[DFT-HSE06] CsTiO6I [P312], neutral Ar interstitial, 27-atom cell: maximum change in position of a host atom = 0.292 Å
[DFT-r2SCAN] Al6Ge5 [R-3c, No. 167], Al-site Ag, 1-in-24 replacement: unit cell dimension a = 11.48 Å, lattice parameter c = 11.69 Å, average of the 5 shortest interatomic distances from the doping site = 2.722 Å, change in cell volume per atom = 0.178 %
[mBEEF] (100)-oriented ScMnSi surface [P4/nmm, No. 129], film thickness 9.4 Å: net magnetic moment μ = 1.0 μB per atom
[PBEsol+DMFT] ordered Ta0.75Nb0.25Co3 [P-6m2, No. 187], neutral Co antisite on the Ta site (site 2 of 2), supercell of 48 atoms (remark: doubtful: the result may have an error that comes from the set-up or the analysis): highest instantaneous on-site magnetic moment of the d electrons = 1.733 μB
[DFT-PBEsol] Ti5Al2C3 MAX phase: D(E) averaged from about 0.4 eV below to about 0.4 eV above EF = 0.355 states/eV per atom
[r2SCAN+SOC] Nb2CSb [R-3m], (11-20) surface, 6.5 Å film: D(E) averaged from about 0.2 eV below to about 0.2 eV above EF = 0.745 states/eV per atom
[DFT-r2SCAN] Ba2Mg4Sn3Bi [P-4m2, No. 115], neutral Sn vacancy (5-fold site), supercell of 30 atoms: average nearest-neighbor outward relaxation at the defect site = -0.030 Å, maximum change in position of a host atom = 0.350 Å
[PET-OMat-S (machine-learned potential)] Ti2AlC MAX phase [P63/mmc], Co substituting for Ti, 1 in 16: substitution energy E_sub = 1.9 eV
[rev-vdW-DF2] (100)-oriented HfAgGe2 surface [P4/nmm, No. 129], film thickness 9.6 Å (remark: doubtful: it includes the strain energy of another functional's geometry): surface energy σ = 1.7 J/m2
[DFT-PBEsol] Cs2MoOBr5 [I4mm, No. 107]: formation energy per atom = -1.5 eV per atom
[r2SCAN+rVV10] TaW3 [Immm], (010) surface, 4.5 Å film (remark: doubtful: it includes the strain energy of another functional's geometry): surface energy σ = 3.6 J/m2
[DFT-PBEsol] FeCo5Pd [R3m, No. 160]: net magnetic moment μ = 1.6 μB per atom
[mBEEF] WPt2 [Immm], In substituting for W, 1 in 9 (remark: doubtful: it includes the strain energy of another functional's geometry): substitution energy E_sub = 0.8 eV
[DFT-HSE06] (11-20)-oriented HgZn2S2Se surface [R3m, No. 160], film thickness 7.9 Å: calculated VBM–CBM gap = 2.4 eV
[DFT-r2SCAN] (110)-oriented ordered Hf2.5Zr0.5Co2 surface [P4/mmm, No. 123], film thickness 4.4 Å: surface energy σ = 1.9 J/m2
[DFT-r2SCAN] trivanadium tetrasulfide (V3S4) [P63/m, No. 176], S-site Br (4-fold site), 1-in-16 replacement: D(E) averaged from about 0.4 eV below to about 0.4 eV above EF = 0.453 states/eV per atom